Relaxed structures from a DFT study of these cases:
- a Si vacancy with added 3 H near the interface of Si3N4 on Si(001)
- a Si vacancy near the interface of Si3N4 on Si(001)

They can include metastable forms and reference structures, such as a clean host or a free molecule. Learned potentials proposed many of the starting structures, and made any amorphous part.

A periodic cell (H21N72Si162, charge -1), relaxed in r2SCAN:
255
Lattice="11.5491 0 0 0 11.5491 0 0.5542 0.4135 28.1478" pbc="T T T"
N 6.86 3.53 0.024
Si 6.564 8.95 0.044
N 11.397 5.028 0.088
N 6.558 10.638 0.12
H 0.114 5.985 0.285
N 4.038 3.931 0.462
N 4.158 0.224 0.57
Si 9.713 0.457 0.799
Si 9.92 4.556 0.978
Si 9.719 8.467 0.97
Si 2.48 3.459 1.144
Si 5.641 3.796 1.212
Si 2.55 11.519 1.236
Si 2.815 7.724 1.322
Si 5.646 11.414 1.411
Si 5.21 7.831 1.542
Si 9.965 2.367 2.22
Si 2.126 5.661 2.338
Si 9.767 6.388 2.373
Si 5.883 5.804 2.505
Si 9.63 10.203 2.482
Si 5.992 1.916 2.578
Si 2.166 9.637 2.572
Si 2.267 1.804 2.703
Si 5.715 9.676 2.926
Si 8.034 2.158 3.728
Si 0.186 6.049 3.693
Si 0.2 2.144 3.789
Si 7.869 6.044 3.767
Si 0.101 9.882 3.763
Si 3.965 5.766 3.886
Si 7.823 9.845 3.952
Si 4.144 1.926 4.057
Si 3.839 9.73 4.22
Si 0.184 4.105 5.109
Si 7.928 4.076 5.119
Si 0.171 7.919 5.128
Si 0.166 0.219 5.195
Si 7.893 0.265 5.229
Si 7.846 7.878 5.235
Si 4.044 3.923 5.304
Si 3.945 7.693 5.317
Si 4.003 0.116 5.496
Si 9.83 4.056 6.515
Si 9.812 7.845 6.527
Si 9.811 0.174 6.602
Si 2.061 4.024 6.569
Si 6.018 4.026 6.564
Si 2.015 7.836 6.611
Si 5.925 7.828 6.599
Si 2.011 0.196 6.693
Si 6.011 0.179 6.688
Si 9.821 2.15 7.917
Si 9.822 5.952 7.928
Si 9.812 9.742 7.925
Si 2.037 2.147 7.994
Si 5.975 2.141 7.984
Si 2.047 5.926 7.966
Si 5.961 5.925 7.966
Si 5.964 9.745 7.975
Si 2.059 9.755 7.974
Si 4.009 2.147 9.304
Si 7.916 2.148 9.31
Si 3.998 5.941 9.297
Si 7.898 5.952 9.298
Si 7.898 9.712 9.311
Si 11.702 9.73 9.344
Si 4.008 9.766 9.307
Si 11.687 2.147 9.363
Si 11.707 5.916 9.35
Si 3.988 0.173 10.599
Si 7.925 11.702 10.555
Si 11.717 11.703 10.616
Si 3.977 4.058 10.699
Si 7.902 4.079 10.699
Si 4.005 7.837 10.703
Si 7.873 7.812 10.741
Si 11.728 7.808 10.749
Si 11.745 4.052 10.772
Si 5.983 0.179 11.837
Si 2.07 0.257 11.97
Si 5.932 4.102 12.004
Si 9.8 11.673 11.963
Si 9.804 4.052 12.096
Si 2.116 7.823 12.138
Si 5.912 7.822 12.105
Si 9.797 7.778 12.113
Si 2.12 3.984 12.164
Si 5.953 2.093 13.162
Si 9.791 2.047 13.295
Si 2.074 9.877 13.308
Si 5.984 9.877 13.264
Si 9.802 9.759 13.354
Si 2.292 2.041 13.473
Si 2.149 5.906 13.605
Si 5.871 5.904 13.571
Si 9.806 5.905 13.593
H 4.607 2.07 13.835
Si 7.817 1.999 14.521
Si 11.771 2.019 14.522
Si 4.049 10.08 14.554
Si 7.864 9.735 14.675
Si 11.72 9.79 14.713
Si 7.81 5.833 14.916
Si 11.768 5.914 14.989
Si 4.02 5.998 15.156
H 3.858 3.193 15.423
H 4.332 1.494 15.533
Si 7.833 11.709 15.934
Si 4.138 8.29 15.974
Si 11.65 11.755 15.998
Si 7.844 3.724 16.069
Si 11.716 3.763 16.071
Si 7.776 7.855 16.142
Si 11.844 7.979 16.236
Si 4.055 11.776 16.22
Si 3.97 3.958 16.701
H 9.607 9.788 17.139
Si 9.687 0.678 17.269
Si 9.791 3.149 17.266
Si 9.746 8.298 17.302
Si 1.988 0.261 17.399
Si 2.358 8.696 17.395
Si 5.932 8.523 17.484
Si 6.05 11.649 17.45
Si 6.153 3.221 17.647
Si 1.797 3.341 17.734
N 6.148 10.093 18.255
N 2.101 10.261 18.263
N 6.288 1.545 18.471
N 1.624 1.661 18.489
N 2.773 7.449 18.555
H 6.344 6.582 18.731
N 5.665 7.34 18.733
N 9.802 3.999 18.868
N 1.32 4.551 18.95
H 11.583 7.197 18.911
H 6.922 10.04 18.93
N 6.652 4.338 18.951
N 4.014 5.106 19.45
Si 4.18 6.839 19.408
Si 9.927 11.162 19.39
Si 1.357 7.347 19.544
N 11.129 9.895 19.451
Si 9.824 8.715 19.61
Si 8.228 4.069 19.668
Si 11.323 4.256 19.756
Si 1.242 10.16 19.791
Si 0.781 1.378 20.045
N 8.749 10.08 20.123
N 10.668 0.874 20.227
Si 6.422 1.691 20.218
Si 5.373 4.307 20.191
Si 2.461 4.906 20.269
H 10.046 1.661 20.381
N 7.83 2.623 20.62
N 1.637 8.748 20.558
N 5.111 2.712 20.707
N 0.502 2.934 20.657
N 1.746 6.349 20.827
N 1.589 11.546 20.812
H 4.006 10.254 20.871
N 9.301 7.765 20.99
H 6.14 8.682 21.023
N 8.394 5.053 21.086
N 4.162 7.184 21.187
N 10.952 5.074 21.271
N 5.998 0.567 21.51
Si 2.585 7.739 21.532
H 6.516 5.805 21.601
Si 8.355 9.22 21.596
N 5.783 5.109 21.671
Si 9.596 6.154 21.68
N 6.628 9.221 21.738
N 3.087 4.384 21.817
N 3.992 10.401 21.883
Si 11.251 3.493 22.042
Si 8.303 3.594 21.993
Si 4.89 1.8 22.156
Si 4.286 5.713 22.211
Si 2.655 11.479 22.225
Si 5.706 10.576 22.288
N 3.176 1.58 22.366
N 9.788 2.783 22.384
H 11.598 8.756 22.47
Si 2.507 3.112 22.834
H 11.029 11.573 22.797
N 11.313 7.977 23.052
N 2.418 8.083 23.12
N 0.823 3.045 23.216
N 8.969 9.542 23.232
N 9.291 6.42 23.418
N 7.993 3.81 23.708
N 5.445 2.036 23.817
Si 9.822 8.087 23.828
N 2.103 10.842 23.807
N 10.896 11.526 23.808
N 8.226 0.945 23.856
Si 9.108 2.417 23.902
N 4.219 5.951 23.919
Si 1.11 7.435 23.934
N 6.057 10.824 24.001
N 1.359 5.792 24.094
H 4.441 7.925 24.239
Si 9.233 11.082 24.175
Si 2.674 9.252 24.319
Si 6.592 0.883 24.441
N 3.084 3.531 24.375
H 0.595 5.278 24.523
Si 8.393 5.327 24.476
Si 2.827 5.205 24.746
N 4.308 8.823 24.694
Si 11.986 2.744 24.838
Si 0.803 11.541 24.771
N 7.044 6.3 24.886
Si 5.496 5.641 25.018
N 10.279 2.51 25.072
Si 4.469 2.797 25.067
N 1.411 8.436 25.331
Si 5.564 9.77 25.285
N 1.296 1.487 25.531
N 10.102 8.396 25.553
N 5.241 4.139 25.791
N 11.948 4.084 25.901
N 8.813 10.836 25.853
N 9.116 4.885 26.009
N 11.89 10.716 26.145
N 6.581 1.009 26.186
Si 10.307 3.722 26.249
N 3.928 1.73 26.311
N 6.987 8.839 26.279
Si 11.667 9.038 26.262
Si 6.771 7.076 26.444
Si 8.823 9.224 26.353
N 2.815 5.338 26.487
N 4.753 10.579 26.519
N 5.195 6.519 26.571
Si 2.309 1.716 26.937
Si 5.041 0.634 26.998
H 4.046 10.036 26.995
Si 8.006 11.937 27.029
Si 4.443 5.062 27.071
Si 1.417 4.575 27.159
H 10.262 3.254 27.631
Si 8.585 5.082 27.679
N 7.795 6.583 27.687
Si 12 11.078 27.824
N 9.039 1.328 27.896
N 2.058 3.18 27.934
H 2.99 8.323 28.039
N 11.606 9.248 28.028
N 2.041 11.882 27.99
H 7.755 2.976 28.117
H 8.386 7.311 28.075
N 8.845 9.001 28.062

A periodic cell (H21N72Si162, charge -1), relaxed in r2SCAN:
255
Lattice="11.5491 0 0 0 11.5491 0 0.5542 0.4135 28.1478" pbc="T T T"
N 6.858 3.53 0.023
N 11.402 5.029 0.077
Si 6.572 8.948 0.057
N 6.57 10.636 0.129
H 0.123 5.985 0.277
N 4.039 3.935 0.457
N 4.165 0.22 0.573
Si 9.721 0.461 0.794
Si 9.93 4.561 0.985
Si 9.727 8.464 0.977
Si 2.482 3.466 1.143
Si 5.64 3.802 1.212
Si 2.557 11.523 1.243
Si 2.817 7.738 1.317
Si 5.654 11.419 1.417
Si 5.209 7.839 1.545
Si 9.972 2.378 2.214
Si 2.129 5.677 2.332
Si 9.775 6.399 2.372
Si 5.885 5.814 2.502
Si 9.634 10.215 2.472
Si 5.991 1.929 2.574
Si 2.167 9.646 2.573
Si 2.272 1.816 2.7
Si 5.718 9.684 2.928
Si 8.034 2.188 3.711
Si 0.193 6.076 3.688
Si 0.209 2.172 3.777
Si 7.872 6.068 3.758
Si 0.103 9.906 3.755
Si 3.965 5.79 3.879
Si 7.827 9.869 3.94
Si 4.146 1.952 4.051
Si 3.84 9.752 4.216
Si 0.188 4.135 5.097
Si 7.93 4.104 5.106
Si 0.175 7.948 5.123
Si 0.17 0.252 5.174
Si 7.888 0.3 5.202
Si 7.85 7.906 5.223
Si 4.045 3.95 5.298
Si 3.947 7.718 5.312
Si 4.003 0.144 5.484
Si 9.834 4.099 6.499
Si 9.812 7.885 6.516
Si 9.806 0.226 6.561
Si 2.061 4.06 6.558
Si 6.021 4.063 6.552
Si 2.019 7.869 6.606
Si 5.93 7.863 6.587
Si 2.01 0.226 6.676
Si 6.012 0.214 6.668
Si 9.812 2.191 7.888
Si 9.816 5.993 7.914
Si 9.805 9.814 7.871
Si 2.034 2.179 7.972
Si 5.977 2.176 7.963
Si 2.052 5.961 7.958
Si 5.965 5.963 7.952
Si 2.061 9.794 7.96
Si 5.97 9.785 7.954
Si 4.006 2.187 9.276
Si 7.915 2.195 9.292
Si 11.678 2.193 9.33
Si 4.006 5.993 9.283
Si 7.897 6.002 9.287
Si 11.702 5.985 9.327
Si 4.015 9.8 9.287
Si 7.915 9.771 9.27
Si 11.678 9.784 9.293
Si 7.923 0.201 10.536
Si 4.013 0.215 10.57
Si 11.69 0.2 10.579
Si 3.997 4.097 10.668
Si 7.887 4.121 10.685
Si 11.706 4.108 10.724
Si 4.012 7.888 10.697
Si 7.885 7.886 10.701
Si 11.707 7.893 10.714
Si 5.99 0.228 11.835
Si 2.069 0.228 11.901
Si 5.927 4.169 12.003
Si 9.792 11.696 11.952
Si 9.79 4.096 12.082
Si 2.099 4.162 12.068
Si 9.791 7.799 12.096
Si 2.088 7.909 12.087
Si 5.944 7.898 12.068
Si 1.99 2.144 13.239
Si 6.013 2.15 13.152
Si 9.777 2.082 13.269
Si 9.791 9.777 13.335
Si 2.084 9.928 13.333
Si 5.969 9.937 13.271
Si 2.145 6.04 13.537
Si 5.861 6.017 13.5
Si 9.795 5.925 13.599
H 4.857 2.097 14.065
H 3.09 2.119 14.226
Si 7.848 2.02 14.54
Si 11.672 2.035 14.596
Si 4.051 10.265 14.593
Si 7.861 9.754 14.663
Si 11.703 9.791 14.699
Si 7.771 5.839 14.896
Si 11.785 5.919 14.968
Si 4.013 6.103 15.005
H 4.156 1.812 15.839
Si 4.111 8.37 15.884
Si 7.842 11.713 15.939
Si 11.627 11.723 16.015
Si 7.787 3.732 16.102
Si 11.76 3.782 16.129
Si 7.762 7.86 16.115
Si 11.831 7.971 16.221
Si 4.026 0.401 16.312
H 9.598 9.784 17.168
Si 9.679 0.682 17.303
Si 9.778 3.157 17.281
Si 9.727 8.289 17.291
Si 5.893 8.511 17.419
Si 2.348 8.665 17.361
Si 1.942 11.763 17.442
Si 3.974 4.145 17.521
Si 6.069 11.647 17.47
Si 6.139 3.129 17.759
Si 1.799 3.21 17.848
N 6.109 10.066 18.223
N 2.082 10.208 18.27
N 6.409 1.457 18.548
N 2.756 7.391 18.515
N 1.49 1.549 18.554
H 6.359 6.598 18.721
N 5.632 7.307 18.665
N 9.79 3.968 18.903
H 11.567 7.152 18.895
H 6.876 10 18.903
N 6.691 4.298 19.005
N 1.277 4.488 18.987
N 4.006 5 19.337
Si 4.166 6.808 19.352
Si 9.894 11.13 19.427
Si 1.345 7.3 19.516
N 11.106 9.866 19.468
Si 9.803 8.678 19.608
Si 8.245 4.034 19.729
Si 11.293 4.205 19.795
Si 1.223 10.115 19.797
Si 0.7 1.3 20.117
N 8.713 10.029 20.119
Si 5.4 4.22 20.201
Si 6.472 1.621 20.278
Si 2.413 4.847 20.278
N 10.596 0.795 20.36
N 1.631 8.692 20.535
H 9.976 1.575 20.556
N 5.131 2.64 20.726
N 7.845 2.594 20.693
N 0.462 2.875 20.695
N 1.738 6.305 20.807
H 4.025 10.24 20.87
N 1.559 11.481 20.851
N 9.299 7.73 21.001
H 6.143 8.648 21.032
N 8.396 5.028 21.141
N 4.142 7.096 21.131
N 10.953 5.043 21.304
Si 2.575 7.693 21.512
N 6.018 0.51 21.555
N 5.766 5.073 21.644
H 6.514 5.753 21.565
Si 8.353 9.181 21.61
Si 9.604 6.131 21.711
N 3.098 4.337 21.792
N 6.624 9.163 21.768
N 3.996 10.359 21.885
Si 11.249 3.47 22.082
Si 8.305 3.575 22.053
Si 4.897 1.742 22.179
Si 4.282 5.669 22.204
Si 2.653 11.431 22.235
Si 5.709 10.523 22.319
N 3.179 1.534 22.372
N 9.79 2.775 22.445
H 11.599 8.744 22.479
Si 2.514 3.066 22.836
H 11.031 11.56 22.805
N 11.319 7.955 23.05
N 2.433 8.051 23.104
N 0.835 3.017 23.236
N 8.976 9.519 23.239
N 9.309 6.399 23.446
N 5.451 2.002 23.829
N 7.984 3.789 23.761
Si 9.833 8.068 23.842
N 2.115 10.807 23.818
N 10.907 11.506 23.817
N 8.231 0.921 23.872
N 4.232 5.926 23.903
Si 1.119 7.407 23.924
Si 9.105 2.394 23.953
N 6.063 10.787 24.022
N 1.373 5.762 24.071
H 4.453 7.896 24.25
Si 9.244 11.06 24.185
Si 2.683 9.217 24.319
N 3.107 3.51 24.361
Si 6.597 0.849 24.453
H 0.611 5.248 24.506
Si 8.406 5.313 24.507
Si 2.837 5.18 24.737
N 4.315 8.796 24.699
Si 0.818 11.518 24.777
Si 11.987 2.719 24.856
N 7.054 6.29 24.895
Si 5.507 5.627 25.017
N 10.284 2.482 25.115
Si 4.483 2.777 25.073
N 1.418 8.403 25.323
Si 5.567 9.742 25.309
N 1.311 1.466 25.535
N 10.113 8.383 25.563
N 5.247 4.128 25.789
N 11.957 4.074 25.897
N 8.826 10.821 25.863
N 9.134 4.878 26.033
N 11.914 10.691 26.149
N 6.585 0.988 26.193
N 3.937 1.718 26.317
Si 10.322 3.713 26.275
N 6.991 8.828 26.287
Si 11.682 9.016 26.268
Si 8.831 9.21 26.363
N 2.82 5.327 26.473
Si 6.773 7.067 26.452
N 4.75 10.561 26.531
N 5.195 6.511 26.561
Si 2.318 1.707 26.944
Si 5.045 0.617 27.006
H 4.042 10.024 27.015
Si 8.016 11.928 27.036
Si 4.446 5.055 27.066
Si 1.423 4.57 27.155
H 10.302 3.263 27.663
Si 8.591 5.08 27.698
N 7.795 6.577 27.695
Si 12.01 11.067 27.827
N 9.047 1.333 27.888
N 2.065 3.177 27.93
H 2.995 8.343 28.032
N 11.616 9.234 28.032
N 2.049 11.877 27.996
H 7.75 2.976 28.118
H 8.38 7.309 28.087
N 8.851 8.991 28.069

A periodic cell (H21N72Si162, charge +1), relaxed in r2SCAN:
255
Lattice="11.5491 0 0 0 11.5491 0 0.5542 0.4135 28.1478" pbc="T T T"
N 6.86 3.527 0.025
N 11.404 5.028 0.083
Si 6.57 8.95 0.054
N 6.564 10.639 0.124
H 0.11 5.99 0.269
N 4.041 3.933 0.458
N 4.163 0.224 0.569
Si 9.719 0.459 0.797
Si 9.93 4.554 0.982
Si 9.726 8.464 0.975
Si 2.483 3.462 1.144
Si 5.642 3.797 1.213
Si 2.555 11.521 1.238
Si 2.816 7.728 1.321
Si 5.65 11.417 1.413
Si 5.211 7.834 1.547
Si 9.971 2.368 2.22
Si 2.127 5.665 2.334
Si 9.773 6.388 2.373
Si 5.885 5.807 2.504
Si 9.633 10.207 2.48
Si 5.994 1.919 2.58
Si 2.166 9.639 2.572
Si 2.269 1.807 2.704
Si 5.716 9.681 2.929
Si 8.037 2.164 3.726
Si 0.189 6.055 3.691
Si 0.203 2.149 3.789
Si 7.872 6.05 3.764
Si 0.102 9.889 3.761
Si 3.965 5.771 3.881
Si 7.826 9.852 3.949
Si 4.146 1.932 4.056
Si 3.839 9.736 4.218
Si 0.183 4.114 5.105
Si 7.929 4.085 5.114
Si 0.172 7.926 5.124
Si 0.165 0.225 5.193
Si 7.893 0.272 5.226
Si 7.849 7.886 5.23
Si 4.044 3.931 5.298
Si 3.946 7.699 5.309
Si 4.002 0.123 5.493
Si 9.829 4.069 6.511
Si 9.813 7.856 6.525
Si 9.809 0.182 6.601
Si 2.061 4.036 6.56
Si 6.018 4.038 6.556
Si 2.018 7.846 6.603
Si 5.926 7.838 6.587
Si 2.01 0.203 6.689
Si 6.01 0.187 6.683
Si 9.812 2.163 7.908
Si 9.815 5.965 7.926
Si 9.808 9.751 7.926
Si 2.034 2.159 7.98
Si 5.974 2.153 7.973
Si 2.05 5.938 7.956
Si 5.962 5.939 7.955
Si 2.061 9.762 7.968
Si 5.966 9.75 7.965
Si 4.004 2.162 9.287
Si 7.909 2.163 9.303
Si 11.683 2.163 9.345
Si 11.708 5.947 9.335
Si 4.002 5.964 9.284
Si 7.889 5.969 9.295
Si 7.891 9.717 9.31
Si 11.706 9.733 9.338
Si 4.012 9.769 9.297
Si 7.916 0.164 10.54
Si 4.011 0.185 10.572
Si 11.695 0.168 10.59
Si 3.992 4.077 10.676
Si 7.886 4.096 10.691
Si 11.711 4.08 10.739
Si 4.008 7.848 10.706
Si 7.862 7.821 10.749
Si 11.729 7.821 10.762
Si 5.984 0.186 11.835
Si 2.077 0.188 11.908
Si 9.789 11.669 11.947
Si 5.923 4.127 12.014
Si 2.106 4.112 12.097
Si 9.788 4.076 12.085
Si 5.899 7.836 12.123
Si 9.79 7.782 12.113
Si 2.128 7.845 12.15
Si 6.001 2.107 13.147
Si 1.986 2.095 13.255
Si 9.762 2.057 13.251
Si 9.79 9.764 13.345
Si 2.073 9.888 13.34
Si 5.976 9.897 13.274
Si 2.139 5.941 13.648
Si 5.864 5.914 13.598
Si 9.791 5.911 13.597
H 4.831 2.093 14.042
H 3.059 2.087 14.271
Si 7.84 2.002 14.523
Si 11.649 2.014 14.578
Si 4.051 10.179 14.569
Si 7.861 9.741 14.672
Si 11.697 9.79 14.71
Si 7.803 5.84 14.93
Si 11.745 5.924 15.001
Si 4.018 6.038 15.204
H 4.224 1.699 15.763
Si 7.843 11.71 15.931
Si 4.123 8.357 15.977
Si 11.627 11.729 16.023
Si 7.829 3.726 16.069
Si 11.7 3.776 16.088
Si 7.77 7.866 16.14
Si 11.818 7.987 16.24
Si 4.041 0.318 16.285
H 9.593 9.799 17.151
Si 9.674 0.671 17.303
Si 9.772 3.139 17.292
Si 9.727 8.311 17.316
Si 3.969 4.261 17.439
Si 2.327 8.699 17.386
Si 1.961 11.794 17.429
Si 5.928 8.542 17.468
Si 6.071 11.661 17.458
Si 6.193 3.182 17.701
Si 1.735 3.282 17.78
N 6.152 10.101 18.249
N 2.077 10.246 18.272
N 6.345 1.526 18.495
N 1.569 1.628 18.52
N 2.747 7.417 18.517
N 5.632 7.338 18.694
H 6.388 6.675 18.839
N 9.787 3.986 18.887
N 1.263 4.535 18.943
H 11.561 7.176 18.884
H 6.925 10.05 18.928
N 6.686 4.327 18.97
N 3.996 5.026 19.247
Si 4.155 6.848 19.364
Si 9.906 11.156 19.432
Si 1.329 7.328 19.52
N 11.109 9.889 19.466
Si 9.802 8.71 19.627
Si 8.24 4.059 19.713
Si 11.285 4.241 19.783
Si 1.222 10.146 19.804
Si 0.75 1.354 20.093
N 8.726 10.07 20.139
Si 6.449 1.657 20.249
Si 5.398 4.252 20.177
N 10.641 0.861 20.282
Si 2.389 4.87 20.262
H 10.019 1.636 20.489
N 1.627 8.717 20.532
N 7.833 2.616 20.656
N 5.111 2.673 20.692
N 0.5 2.929 20.675
N 1.722 6.323 20.799
N 1.574 11.521 20.829
H 4.027 10.285 20.855
N 9.287 7.752 20.996
H 6.149 8.687 21.006
N 8.391 5.046 21.122
N 4.123 7.11 21.123
N 10.944 5.066 21.288
N 6.005 0.539 21.518
H 6.512 5.786 21.538
Si 2.56 7.714 21.517
N 5.757 5.114 21.601
Si 8.35 9.205 21.624
Si 9.595 6.153 21.709
N 3.108 4.36 21.756
N 6.621 9.192 21.755
N 3.995 10.383 21.872
Si 8.31 3.585 22.032
Si 11.253 3.492 22.07
Si 4.894 1.768 22.163
Si 4.278 5.69 22.2
Si 2.657 11.455 22.235
N 3.178 1.561 22.349
Si 5.706 10.55 22.308
N 9.795 2.776 22.407
H 11.598 8.784 22.52
Si 2.517 3.091 22.82
H 11.034 11.563 22.803
N 11.317 7.964 23.047
N 2.43 8.066 23.104
N 0.839 3.039 23.22
N 8.975 9.528 23.243
N 9.307 6.409 23.439
N 7.994 3.798 23.734
N 5.454 2.019 23.809
Si 9.833 8.076 23.848
N 2.113 10.824 23.807
N 10.907 11.513 23.813
N 8.234 0.932 23.859
Si 9.114 2.401 23.928
N 4.236 5.936 23.894
Si 1.117 7.42 23.929
N 6.063 10.808 24.008
N 1.376 5.775 24.065
H 4.459 7.913 24.233
Si 9.244 11.072 24.188
N 3.112 3.527 24.341
Si 2.685 9.233 24.32
Si 6.601 0.867 24.447
H 0.618 5.261 24.51
Si 8.404 5.319 24.501
Si 2.839 5.193 24.738
N 4.319 8.812 24.684
Si 11.996 2.735 24.845
Si 0.816 11.531 24.777
N 7.055 6.297 24.887
Si 5.508 5.637 25.015
N 10.291 2.5 25.087
Si 4.482 2.788 25.063
N 1.419 8.419 25.321
Si 5.572 9.756 25.298
N 1.313 1.479 25.526
N 10.113 8.392 25.564
N 5.247 4.135 25.781
N 11.961 4.086 25.891
N 8.823 10.831 25.861
N 9.129 4.877 26.025
N 11.911 10.703 26.148
N 6.586 1.001 26.186
N 3.936 1.728 26.307
Si 10.324 3.719 26.263
N 6.992 8.835 26.283
Si 11.681 9.027 26.27
Si 6.775 7.073 26.448
Si 8.831 9.219 26.363
N 2.823 5.33 26.472
N 4.75 10.573 26.518
N 5.196 6.516 26.559
Si 2.318 1.713 26.941
Si 5.044 0.628 26.999
H 4.051 10.03 27.008
Si 8.012 11.936 27.035
Si 4.45 5.057 27.066
Si 1.424 4.574 27.156
H 10.302 3.255 27.647
Si 8.589 5.078 27.693
N 7.796 6.578 27.691
Si 12.009 11.073 27.828
N 9.045 1.334 27.893
N 2.065 3.18 27.931
H 2.994 8.328 28.036
N 11.615 9.242 28.032
N 2.047 11.882 27.993
H 7.756 2.973 28.122
H 8.384 7.308 28.083
N 8.85 8.996 28.07
